First-principles data

| Crystal | System | Functional | Remark | Result |
|---|---|---|---|---|
| (0001) surface of β-Si3N4 with NH2 and NH coverages of 6.0 and 6.0 nm⁻² | surface N atom (bonded to 2 H and Si, and to Hf of the adsorbate; donating an H bond to N; 0.1 Å above the adsorbate-free surface's top heavy atom; one of 2 alike) beside the adsorbed product of the step N-HfCl(NH2)2* + NH3 → N-Hf(NH2)3* + HCl (earlier: HfCl4 binds at N-H and loses Cl as HCl, then NH3 replaces the grafted group's Cl with NH2, releasing HCl (twice)), surface concentration Γ = 0.67 nm⁻² | r2SCAN on r2SCAN+rVV10 geometries | the product may have lower forms | ground-state q_Bader(N) -1.64 e; Bader charge of N with the core hole (hole charge included) -1.42 e; range of initial-state N 1s core-level shifts among like atoms (max − min) 0.06 eV |
| amorphous SiO2 with 4.1 OH per nm² | N atom (in C6H16HfN2; bonded to 2 C and Hf; one of 2 alike) of the adsorbed product of the step O-H* + O-Hf(NEtMe)3* → (O)2Hf(NEtMe)2* + HNEtMe (earlier: Hf(NEtMe)4 binds at O-H and loses NEtMe as HNEtMe), coverage 0.69 per nm² | r2SCAN on r2SCAN+rVV10 geometries | one small patch, and a learned potential made the glass; the surface is metastable, as it has a lower form; the product may have lower forms | ground-state q_Bader(N) -1.28 e; Bader charge of N with the core hole (hole charge included) -1.19 e; core-hole-induced increase in the adsorbate's Bader electron count (overestimates CT) 0.14; range of initial-state N 1s core-level shifts among like atoms (max − min) 0.23 eV |
| AlN(0001) with NH3 adsorbed on a quarter of the first-layer Al atoms and NH2 on all the others | surface N atom (bonded to 2 H and Al, and to Zr of the adsorbate; accepting an H bond from N, donating an H bond to Cl, donating an H bond to N; level with the adsorbate-free surface's top heavy atom; one of 3 alike) beside intact adsorbed ZrCl4, surface concentration Γ = 1.00 nm⁻² | r2SCAN on r2SCAN+rVV10 geometries | the slab has an unscreened polarization field | ground-state q_Bader(N) -1.59 e; Bader charge of N with the core hole (hole charge included) -1.42 e; range of initial-state N 1s core-level shifts among like atoms (max − min) 0.21 eV |